Simulation summary

At the r²SCAN level, monoclinic AlPd₈Si₂ [C2/m, No. 12] shows a mean net atomic charge of Pd from Bader analysis of -0.48 e, a mean net atomic charge of Al from Bader analysis of 1.88 e and a mean net atomic charge of Si from Bader analysis of 0.99 e.
According to r²SCAN, monoclinic Pt₄Y₃Ge₆ [P2₁/m, No. 11] has a mean net atomic charge of Y from Bader analysis of 1.78 e, a mean net atomic charge of Pt from Bader analysis of -1.41 e and a mean net atomic charge of Ge from Bader analysis of 0.05 e.